Simulation summary

the (010) CuGeSiP3 surface (#8) (3.7 Å thick film) was studied in LDA (remark: doubtful: it includes the strain energy of another functional's geometry), where its γ_surf equals 0.87 J m⁻².

the (010) Y8ZnAl2 surface (#12) (7.6 Å thick film) was studied in r2SCAN+SOC (remark: doubtful: it includes the strain energy of another functional's geometry), where its γ_surf equals 1.10 J m⁻².

the (10-10) TiCu2 surface (#191) (14.5 Å thick film) was studied in r2SCAN+D3(BJ)-ATM, where its γ_surf equals 2.59 J m⁻².

the (110) TiMo3 surface (#225) (8.8 Å thick film) was studied in LDA (remark: doubtful: it includes the strain energy of another functional's geometry), where its γ_surf equals 3.06 J m⁻².

Within r²SCAN, the (11-20) InAl2P2Sb surface (#156) (8.1 Å thick film) is found to have a γ_surf of 0.49 J m⁻².

the (11-20) BaIr surface (#166) (6.5 Å thick film) was studied in PET-OMat-S (machine-learned potential), where its γ_surf equals 0.61 J m⁻².

the (110) BiAlTe3 surface (#11) (11.1 Å thick film) was studied in r²SCAN, where its γ_surf equals 0.20 J m⁻².

the (110) Hf2Nb3TiC6 surface (#12) (9.0 Å thick film) was studied in r²SCAN, where its γ_surf equals 2.49 J m⁻².

the (010) scandium dioxide surface (#12) (10.1 Å thick film) was studied in PBEsol, where its γ_surf equals 1.45 J m⁻².

The (100) surface of U2SbN2 (I4/mmm) (5.7 Å film) was studied in PET-OMat-S (machine-learned potential), where its γ_surf equals 1.28 J m⁻².

Within PBEsol, the (101) CaAuBi2 surface (#129) (12.6 Å thick film) is found to have a γ_surf of 0.56 J m⁻².

Within PBEsol, the (100) CoPd3 surface (#139) (3.8 Å thick film) is found to have a γ_surf of 1.95 J m⁻².

Within PET-OMat-S (machine-learned potential), the (010) surface of W3MoN4 (Pmn21) (11.4 Å film) is found to have a γ_surf of 1.68 J m⁻².

Within PET-OMat-S (machine-learned potential), the (100) surface of WAlO4 (Cmmm) (12.7 Å film) is found to have a γ_surf of 2.14 J m⁻².

Within PBEsol, the (100) surface of YTi2Ir2 (I4/mmm) (6.3 Å film) is found to have a γ_surf of 1.96 J m⁻².

Within r²SCAN, the (0001) Ga3Bi surface (#194) (11.5 Å thick film) is found to have a γ_surf of 0.47 J m⁻².